Calculated properties

Calculations on PtSnSr (space group P-62m) with r²SCAN yield an energy of formation of -0.9 eV per atom.
With r2SCAN+U, we obtain for CrTaO5 (space group Pnma) a log moment slope with log volume of 0.80 and a hydrostatic bulk modulus of 127 GPa.